Calculated properties

HSE06 gives an As dangling bond (backed by one Al, one Ga and one In) with added F near the interface of Al2O3 on As-terminated In0.5Ga0.5As(001) (1.1 Å beneath the top (001) surface of In0.5Ga0.5As, As-terminated, in contact with Al2O3, interface 1) (remark: one site in one model; one charge is only metastable; a lower structure may be missing; the passivant doesn't stay bonded at the defect; the defect moves or rebonds away from this site; this method missed its lab check) a (0/-1) charge transition level above the VBM of In0.5Ga0.5As of 0.79 eV and a (-1/-2) charge transition level above the VBM of In0.5Ga0.5As of 1.01 eV.